Simulation summary

An O atom (bonded to 1 Ga and 3 Zn; 3.29 Å from the defect) at interstitial H (charge -1; as H on metal; nearest metals Zn at 1.7 Å, In at 1.9 Å, Zn at 2.7 Å, In at 2.9 Å and Ga at 3.3 Å) in amorphous InGaZnO4 was studied in DFT-r2SCAN (remark: such values missed their lab check; a learned potential made the glass; usually not the lowest form at this charge; includes a lasting rearrangement of the glass), where its C_Q(¹⁷O) equals -3.51 MHz and its η (EFG) equals 0.76.